compound & space group & system & functional & remark & result \\
\hline
cubic rhodium (Rh) & #225 & C_i–C_i defect pair, 108-atom host supercell & r2SCAN meta-GGA & not checked against measurements & E$_{bind}$ for the most energetically favourable geometry found (positive if bound) -0.029 eV \\
one Cu atom on a freestanding ML h-BN membrane with a single N-site vacancy (V_N) & - & - & HSE06+rVV10 on r²SCAN+rVV10 geometries & the same calculation in r2SCAN+rVV10 missed its lab check & E$_{b}$ at the lowest-energy site, relative to the free atom (positive = bound) 2.52 eV; transition-state energy relative to the isolated atom, for passage through the sheet -0.07 eV; energy change from an adatom on the pristine sheet to the most stable site -2.27 eV; energy at the top of the pass-through path measured from the adatom state on the pristine monolayer 0.19 eV \\
Al & Fm-3m & Cu-N pair (Cu on Al's site and interstitial N), 108-site supercell, 2.00 Å apart, sharing no host neighbours, N beside 3 Al & PBEsol on rescaled r²SCAN geometries & not checked against measurements; takes r2SCAN's k-mesh correction, which is too large for this functional & E$_{bind}$ (> 0 attractive, < 0 repulsive) -0.483 eV \\
single Li atom on a pristine 2D GaSe sheet, one monolayer thick and freestanding & - & - & r²SCAN+rVV10 & this method missed its lab check; may not be converged & E$_{b}$ at the lowest-energy site, relative to the free atom (positive = bound) 0.99 eV; transition-state energy relative to the isolated atom, for passage through the sheet -0.03 eV; energy at the most stable site relative to bulk Li 0.63 eV; energy change on moving one Li atom from the bulk to the transition state for crossing the sheet 1.59 eV \\
Y single atom on freestanding graphene with a V$_{6}$ hole (one C6 ring removed) edged by 6 substitutional O atoms & - & - & rev-vdW-DF2 on r²SCAN+rVV10 geometries & the same calculation in r2SCAN+rVV10 missed its lab check & E$_{b}$ at the lowest-energy site, relative to the free atom (positive = bound) 2.39 eV; energy change from an adatom on the pristine sheet to the most stable site -0.70 eV \\
one manganese atom on an unsupported, defect-free monolayer of 1H-WS$_{2}$ & - & - & r²SCAN+rVV10 & this method missed its lab check & E$_{b}$ at the lowest-energy site, relative to the free atom (positive = bound) 0.63 eV; transition-state energy relative to the isolated atom, for passage through the sheet 2.08 eV; energy at the most stable site relative to bulk Mn 2.83 eV; energy change on moving one Mn atom from the bulk to the transition state for crossing the sheet 5.53 eV \\
Au/h-BN free-standing monolayer with a pentagon-heptagon grain boundary, tilt angle 21.8°, homoelemental B-B bonds (one Au atom) & - & - & r²SCAN+rVV10 & this method missed its lab check & E$_{b}$ at the lowest-energy site, relative to the free atom (positive = bound) 1.47 eV; transition-state energy relative to the isolated atom, for passage through the sheet 3.11 eV; energy at the most stable site relative to bulk Au 2.35 eV; energy change on moving one Au atom from the bulk to the transition state for crossing the sheet 6.93 eV; energy change from an adatom on the pristine sheet to the most stable site -0.92 eV; energy at the top of the pass-through path measured from the adatom state on the pristine monolayer 3.66 eV \\
one Na atom on free-standing pristine monolayer 1H-MoS2, at 4% biaxial tension & - & - & RPBE on r²SCAN+rVV10 geometries & the same calculation in r2SCAN+rVV10 missed its lab check & E$_{b}$ at the lowest-energy site, relative to the free atom (positive = bound) 1.48 eV; transition-state energy relative to the isolated atom, for passage through the sheet 4.26 eV \\
lone Co atom on substrate-free pristine single-layer graphene & - & - & r²SCAN+rVV10 & this method missed its lab check & E$_{b}$ at the lowest-energy site, relative to the free atom (positive = bound) 0.82 eV; transition-state energy relative to the isolated atom, for passage through the sheet 7.04 eV; energy at the most stable site relative to bulk Co 4.07 eV; energy change on moving one Co atom from the bulk to the transition state for crossing the sheet 11.94 eV \\
cubic copper (Cu) & #225 & substitutional-interstitial Ta-O pair (Ta on the Cu site), 108-site supercell, pair separation 1.91 Å, 4 common host neighbors, O coordinated by 5 Cu & RPBE on rescaled r²SCAN geometries & not checked against measurements & E$_{bind}$ (> 0 attractive, < 0 repulsive) 1.043 eV \\
lone Ti adatom on a suspended 1H-MoS$_{2}$ sheet, one layer thick, strained 4% in biaxial tension, with two nearest S vacancies on opposite surfaces & - & - & rev-vdW-DF2 on r²SCAN+rVV10 geometries & the same calculation in r2SCAN+rVV10 missed its lab check & E$_{b}$ at the lowest-energy site, relative to the free atom (positive = bound) 5.78 eV; transition-state energy relative to the isolated atom, for passage through the sheet -3.96 eV; energy change from an adatom on the pristine sheet to the most stable site -2.87 eV; energy at the top of the pass-through path measured from the adatom state on the pristine monolayer -1.05 eV \\
one Bi atom on a free-standing octahedral (1T) PtS$_{2}$ monolayer missing one S atom from the upper face and a nearest S atom from the lower face & - & - & HSE06+rVV10 on r²SCAN+rVV10 geometries & the same calculation in r2SCAN+rVV10 missed its lab check; may not be converged; the empty opening is metastable & E$_{b}$ at the lowest-energy site, relative to the free atom (positive = bound) 3.97 eV; transition-state energy relative to the isolated atom, for passage through the sheet -1.91 eV; energy change from an adatom on the pristine sheet to the most stable site -3.08 eV; energy at the top of the pass-through path measured from the adatom state on the pristine monolayer -1.02 eV \\